Computed values

Calculations on the gas-phase reaction TeHCl → TeH + Cl with a collision-limit estimate on ωB97M(2)//PBE0-D3(BJ) (remark: not checked against measurements; spin-orbit coupling is treated only roughly) yield a log10 of an upper bound on the high-pressure rate constant in s⁻¹ (200 °C) of -11.6, a log10 of an upper bound on the high-pressure rate constant in s⁻¹ (300 °C) of -6.9 and a log10 of an upper bound on the high-pressure rate constant in s⁻¹ (400 °C) of -3.6. With a collision-limit estimate on ωB97M(2)//PBE0-D3(BJ), we obtain for the gas-phase reaction InBr3(C2H4) → InBr3 + C2H4 (remark: not checked against measurements) a log10 of an upper bound on the high-pressure rate constant in s⁻¹ (200 °C) of 11.4, a log10 of an upper bound on the high-pressure rate constant in s⁻¹ (300 °C) of 12.3 and a log10 of an upper bound on the high-pressure rate constant in s⁻¹ (400 °C) of 13.0. Calculations on the gas-phase reaction [LiI]2 → 2 LiI with a collision-limit estimate on CCSD(T)//PBE0-D3(BJ) (remark: not checked against measurements) yield a log10 of an upper bound on the high-pressure rate constant in s⁻¹ (200 °C) of -4.5, a log10 of an upper bound on the high-pressure rate constant in s⁻¹ (300 °C) of -0.9 and a log10 of an upper bound on the high-pressure rate constant in s⁻¹ (400 °C) of 1.6. With a collision-limit estimate on ωB97M-V//PBE0-D3(BJ), we obtain for the gas-phase reaction ZnHF → ZnH + F (remark: not checked against measurements) a log10 of an upper bound on the high-pressure rate constant in s⁻¹ (200 °C) of -42.3, a log10 of an upper bound on the high-pressure rate constant in s⁻¹ (300 °C) of -32.0 and a log10 of an upper bound on the high-pressure rate constant in s⁻¹ (400 °C) of -24.8.